Calculated properties

Calculations on the complex formed by substitutional Sb and interstitial Si (Sb_Si–Si_i) in Si (spin magnetic moments of 1 and 0 μB in charge states 0 and -1, respectively) with hybrid DFT (HSE06) (remark: it has rearranged away from the named sites; such values missed their lab check) yield an emission width at 0 K (electron capture at charge 0) of 0.06 eV and an emission width at 0 K (hole capture at charge -1) of 0.07 eV. With RPBE on r²SCAN geometries, we obtain for vacancy-mediated K diffusion in tetragonal Nb4N3 in I4/mmm (Nb-site species + V_Nb pair, chemical-potential range cut off by elemental precipitation or spontaneous vacancies, stability against other compounds not imposed) (remark: the same calculation in r2SCAN missed its lab check; diffusion in real samples may be far faster) an activation energy of diffusion with equilibrium vacancies (Nb-rich) of 4.64 eV and an activation energy of diffusion with equilibrium vacancies (N-rich) of 3.26 eV. Calculations on C on O's site next to Ta on Hf's site in monoclinic HfO2 in P21/c (charge -2, spin 1/2, on the O site with 4 Hf at a mean 2.20 Å, about C1 symmetry, nucleus: C with 1 Ta at 2.03 Å and 3 Hf at 2.14 to 2.19 Å, part of the defect, 2.03 Å from the atom with the most spin) with r²SCAN on HSE06 geometries yield a net spin on the atom (in its Voronoi cell) of 0.012 electrons. With transition-state theory on rev-vdW-DF2//r²SCAN+rVV10, we obtain for the reaction N-Ta(NH2)2(NMe2)2* + NH3 → N-Ta(NH2)3(NMe2)* + HNMe2 (co-reactant's ligand exchange; following N-H* + Ta(NMe2)5 → N-Ta(NMe2)4* + HNMe2 and then N-Ta(NMe2)4* + NH3 → N-Ta(NH2)(NMe2)3* + HNMe2 and then N-Ta(NH2)(NMe2)3* + NH3 → N-Ta(NH2)2(NMe2)2* + HNMe2; the grafted Ta is bonded to one NH of the surface) on NH2/NH-terminated β-Si3N4(0001) (6.0 and 6.0 nm⁻², respectively) (cell area 1.50 nm²) (remark: r2SCAN+rVV10 missed its lab check on barriers) a log10 of the rate constant of crossing the barrier in s⁻¹ (from the adsorbed state, 300 °C) of 5.0 and a log10 of the rate constant of crossing the barrier in s⁻¹ (from the adsorbed state, 400 °C) of 6.0. Calculations on cleavage through a sheet of Al on Si sites in the (001) plane of MoSi2 in I4/mmm (C11b structure, 2.44 Al per nm² or 1 per 4 primitive cells of the plane, neutral cell, cut between atomic planes 1.33 Å apart, with Si outermost on both sides) with r²SCAN+rVV10 on r²SCAN geometries (remark: not checked against measurements) yield a change in the relaxed work of separation per Al atom (its segregation energy from the crystal to the new surface, negative if it embrittles) of -0.20 eV, a relative change in the relaxed work of separation (from the pure crystal's) of -1.4 % and a relaxed work of separation (both faces together) of 5.40 J/m². With DFT (r2SCAN), we obtain for an O atom (bonded to 4 In; 2.71 Å from the defect) at an O vacancy holding two H (charge 0; as two H on metals; the missing O was bonded to 4 In; nearest metals In at 2.1 Å, In at 2.3 Å, In at 2.4 Å, In at 2.8 Å and Zn at 3.7 Å) in amorphous In-Zn oxide (In:Zn = 2:1) (remark: such values missed their lab check; a learned potential made the glass) a quadrupole coupling C_Q of ¹⁷O of -2.09 MHz and a field-gradient asymmetry η of 0.41. With RPBE on r²SCAN geometries, we obtain for La on Zr's site in ZrSi2 in Cmcm (remark: not checked against measurements) a solution energy (against bulk La and bulk Zr) of 1.69 eV. Calculations on the reaction O-AlMe2* + H2O2 → O-AlMe(OOH)* + CH4 (co-reactant's ligand exchange; following O-H* + AlMe3 → O-AlMe2* + CH4; the grafted Al is bonded to one O and one OH of the surface) on α-cristobalite SiO2(101) with a single-silanol density of 4.9 nm⁻² (cell area 1.63 nm²) with transition-state theory on rev-vdW-DF2//r²SCAN+rVV10 (remark: r2SCAN+rVV10 missed its lab check on barriers) yield a log10 of the rate constant of crossing the barrier in s⁻¹ (from the adsorbed state, 300 °C) of 7.4 and a log10 of the rate constant of crossing the barrier in s⁻¹ (from the adsorbed state, 400 °C) of 8.2. With r²SCAN ΔSCF on r²SCAN+rVV10 geometries, we obtain for a C atom (in C10H9Ni; bonded to H and 2 C, and to Mo of the surface; one of 3 alike) of reacted NiCp2 (split into C10H9Ni (on Mo) and H (on Mo)) on adsorbate-free Mo (110) facet (adsorption density 0.89 nm⁻²) (remark: its lab check passed, but had no case like this; other products may be lower) a core-level C 1s binding energy (from the Fermi level, calibrated to one measured line) of 283.84 eV. Calculations on gaseous W(CO)5(OH2) (name: aquapentacarbonyltungsten) with binary-encounter-Bethe (BEB) theory on G0W0 levels//ωB97X-D3(BJ) (remark: not checked against measurements) yield a total electron-impact ionization cross section at 8 eV of 0.194 Å², a total electron-impact ionization cross section at 10 eV of 1.43 Å², a total electron-impact ionization cross section at 12 eV of 2.55 Å², a total electron-impact ionization cross section at 15 eV of 4.12 Å², a total electron-impact ionization cross section at 20 eV of 8.67 Å² and a total electron-impact ionization cross section at 30 eV of 16.0 Å². With DFT-PBEsol, we obtain for the band of the bend of OH bonded to Ga and In (the highest in wavenumber of 4 such; one mode per cell) at the reacting site before the step O-H* + MoO2Cl2 → O-MoO2Cl* + HCl on amorphous InGaZnO4 with 6.9 OH per nm² (1.2 nm² cell) (remark: not checked against measurements; one small patch, and a learned potential made the glass) an infrared intensity (per cell, field normal to the surface) of 5.7 km/mol. With detailed balance with unit sticking on optB88-vdW//rev-vdW-DF2, we obtain for the SiF3N(CH3)2 adsorbate on a Ni/Si-terminated NiSi(010) slab (bulk axes b < a < c) (remark: the same calculation in rev-vdW-DF2 missed its lab check on binding energies) a log10 of the desorption rate constant in s⁻¹ (200 °C) of 11.7, a log10 of the desorption rate constant in s⁻¹ (300 °C) of 12.7 and a log10 of the desorption rate constant in s⁻¹ (400 °C) of 13.4.